1. DyTb₃N₄ [No. 221]: HSE06 (remark: 4f levels left out) calculated VBM–CBM gap 0.81 eV
2. Au₂Ba₃ [No. 164]: r2SCAN calculated VBM–CBM gap 0.00 eV
3. Ir₂RuNi [No. 123]: r2SCAN calculated VBM–CBM gap 0.00 eV
4. Ce₃SrS₆ [No. 11]: HSE06 calculated VBM–CBM gap 0.08 eV
5. PuPaCdO₆ [No. 102]: HSE06 calculated VBM–CBM gap 2.99 eV
6. Ru₃SrO₁₂ [No. 161]: HSE06 calculated VBM–CBM gap 0.00 eV
7. La₃CSe₂ [No. 15]: HSE06 calculated VBM–CBM gap 0.00 eV
8. In₂NiTe₄ [No. 1]: HSE06 calculated VBM–CBM gap 0.93 eV
9. Pt₂RuNb₃ [No. 51]: r2SCAN calculated VBM–CBM gap 0.00 eV
10. UO₆Se [No. 14]: HSE06 calculated VBM–CBM gap 4.39 eV
11. Na₆IrO₈ [No. 2]: HSE06 calculated VBM–CBM gap 1.26 eV
12. Mo₂NbHf [No. 123]: r2SCAN calculated VBM–CBM gap 0.00 eV
13. BiRb₄F [No. 63]: HSE06 calculated VBM–CBM gap 0.54 eV
14. La₃Si₂ [No. 71]: r2SCAN calculated VBM–CBM gap 0.00 eV
15. CdTlK₂Cl₅ [No. 71]: HSE06 calculated VBM–CBM gap 5.18 eV
16. MnGeF₄ [No. 15]: HSE06 calculated VBM–CBM gap 4.33 eV
17. GaMnBr₂F [No. 123]: HSE06 calculated VBM–CBM gap 2.58 eV
18. IrSr₄Cl₃ [No. 13]: r2SCAN+rVV10 calculated VBM–CBM gap 0.00 eV
19. GaPtZr [No. 189]: r2SCAN calculated VBM–CBM gap 0.00 eV
20. Ca₄N₂HBr [No. 166]: HSE06 calculated VBM–CBM gap 3.25 eV
21. AlCa₃Na₃As₄ [No. 186]: r2SCAN+rVV10 calculated VBM–CBM gap 1.25 eV
22. CsFeTi2O6 [C2/c]: HSE06 calculated VBM–CBM gap 3.98 eV
23. TlRb₃F₇ [No. 8]: HSE06 calculated VBM–CBM gap 0.00 eV
24. C₁₁H₁₇ClO₂ [No. 2]: HSE06 calculated VBM–CBM gap 5.59 eV